{"formula": "Ba2Cu3AuP8", "sg": "C2", "xc": "GGA-PBEsol", "mixing energy relative to BaAu2P4 and BaCu2P4 in the Fddd structure [meV per atom]": 0.479}
{"formula": "BaCuAuP4", "sg": "Fdd2", "xc": "HSE", "remark": "doubtful: it includes the strain energy of another functional's geometry", "mixing energy relative to BaAu2P4 and BaCu2P4 in the Fddd structure [meV per atom]": -2.084}